Computed values

Al3Cu2 (space group P-3m1), free-standing [0001] NW (diameter 0.43 nm), Al3Cu2 per period, 5 atoms in total by DFT-r2SCAN → fraction of bulk bonds broken in the ideal cut (bond cutoff 3 Å) 57 %, fraction of undercoordinated atoms in the ideal bulk-cut structure 100 %
TiSi2 (space group Cmcm), free-standing 1.36 nm diameter [100] nanowire, 36 atoms per repeat, as Ti12Si24 by DFT-r2SCAN → fraction of bulk bonds broken in the ideal cut (bond cutoff 3.1 Å) 17 %, fraction of undercoordinated atoms in the ideal bulk-cut structure 53 %
CoSi2 (space group Fm-3m), free-standing [110] NW (diameter 1.94 nm), Co30Si59 per period, 89 atoms in total by DFT-r2SCAN → fraction of bulk bonds broken in the ideal cut (bond cutoff 2.76 Å) 12 %, fraction of undercoordinated atoms in the ideal bulk-cut structure 42 %
NbSi2 (space group P6222), free-standing [2-1-10] NW (diameter 0.59 nm), Nb3Si6 per period, 9 atoms in total by DFT-r2SCAN → fraction of bulk bonds broken in the ideal cut (bond cutoff 3.14 Å) 40 %, fraction of undercoordinated atoms in the ideal bulk-cut structure 100 %
PdSi (space group Pnma), free-standing [100] NW (diameter 0.97 nm), Pd14Si14 per period, 28 atoms in total by DFT-r2SCAN → fraction of bulk bonds broken in the ideal cut (bond cutoff 2.93 Å) 24 %, fraction of undercoordinated atoms in the ideal bulk-cut structure 71 %